•N≡Si2Ga dangling bond with an added F, near the interface of Si3N4 on polar-face GaN, a-Si3N4/GaN(0001) Ga-face, interface 1, 1.4 Å into the a-Si3N4 by HSE06 hybrid DFT (remark: one site in one model; the carrier is trapped on other atoms nearby; the site was built around H, so may be tight; a lower structure may be missing; not checked against measurements) => binding energy (positive if bound) relative to a free F atom (charge 0 before and after) 1.57 eV, binding energy (positive if bound) relative to a free F atom (Fermi level at the VBM of GaN) 1.57 eV
the reaction N2H4* → NH2NH* + H* on Mo(321) precovered with 1.2 PhEt per nm², 1.67 nm² cell, PhEt: ethylbenzene by RPBE//rev-vdW-DF2 (remark: not checked against measurements) => reaction energy (each species adsorbed separately) -1.10 eV
gaseous SeF2, name: selenium difluoride by G0W0@ωB97X-D3(BJ)//ωB97X-D3(BJ) => binding energy of occupied level 7 (counted from the highest, with levels of like energy grouped) 17.9 eV
Si-Si bond cleavage in Si(SiH3)(OH)2-SiH3 (a cluster model of silicon) by HF in aqueous solution, 1 extra explicit H2O, 1 M etchant, associative mechanism by PBE0-D3(BJ)/SMD//B3LYP-D4 (remark: this method missed its lab check) => Gibbs energy of the reactant complex relative to the separated reactants (25 °C) 17.9 kJ/mol, Gibbs energy of the first transition state relative to the separated reactants (Si-F forms and 2 H transfers, 25 °C) 76.7 kJ/mol, Gibbs energy of the intermediate relative to the separated reactants (adduct, 25 °C) 57.1 kJ/mol, Gibbs energy of the second transition state relative to the separated reactants (Si-Si breaks and H transfer, 25 °C) 93.6 kJ/mol, Gibbs energy of the product complex relative to the separated reactants (25 °C) -95.9 kJ/mol
In-Ga-O in the amorphous phase (In:Ga at. ratio 1:1), In atom (neighbours O at 2.01, 2.02, 2.11, 2.12 and 2.45 Å; nearest metal Ga at 3.04 Å), pristine structure from quench run 7 by LAK ΔSCF on r²SCAN geometries (remark: not checked against measurements; a learned potential made the glass) => core-level In 3d binding-energy shift (relative to its element's mean in the defect-free film) 0.04 eV
a-InGaZnO4 obtained at a quenching rate of 270 K ps⁻¹, In atom (bonded to 6 O; 3.76 Å from the defect) (the lower in coupling of 2 such) at an O vacancy with one H 4.6 Å away (charge +1; as H on metal; the missing O was bonded to 1 In and 3 Zn; the metals nearest to the vacant site are Zn at 1.9 Å, Zn at 2.3 Å, In at 2.6 Å, Zn at 2.9 Å and Ga at 3.2 Å) by r2SCAN meta-GGA (remark: such values missed their lab check, which had only other elements; a learned potential made the glass; includes a lasting rearrangement of the glass; the sign means little, as η is near 1) => quadrupole coupling C_Q of ¹¹⁵In -202 MHz, field-gradient asymmetry η 0.99
In-Zn-O in the amorphous phase (In:Zn at. ratio 5:1), H atom (of a hydroxyl; nearest O at 0.972 and 2.27 Å; its O has In at 2.22 Å (which has 6 O), In at 2.29 Å (5 O), In at 2.40 Å (6 O)) at interstitial H (charge -1; as a hydroxyl; nearest metals Zn at 2.6 Å, In at 2.6 Å, In at 2.7 Å, In at 2.8 Å and In at 2.8 Å) by r2SCAN meta-GGA (remark: such values missed their lab check, which had only other elements; a learned potential made the glass; it may ionize in a larger cell; metals trap two of the electrons, and in HSE06 such forms are almost never as stable as charge +1; includes a lasting rearrangement of the glass) => quadrupole coupling C_Q of ²H 0.278 MHz, field-gradient asymmetry η 0.02
a-In2O3, In atom (bonded to 5 O; to 6 O without the defect; 2.62 Å from the defect) at an O vacancy with one H 2.6 Å away (charge -1; as H on metal; the missing O was bonded to 4 In; the metals nearest to the vacant site are In at 1.8 Å, In at 2.1 Å, In at 2.3 Å, In at 3.0 Å and In at 3.9 Å) by r2SCAN meta-GGA (remark: not checked against measurements; a learned potential made the glass; it may ionize in a larger cell; metals trap two of the electrons, and in HSE06 such forms are almost never as stable as charge +1; without the cell's charged background, about 0.2 eV higher per unit of positive charge; with the core hole its sign may differ) => initial-state In 1s binding-energy shift (relative to its element's mean in the defect-free film) -0.25 eV, initial-state In 1s binding-energy shift (relative to the same atom without the defect) -0.22 eV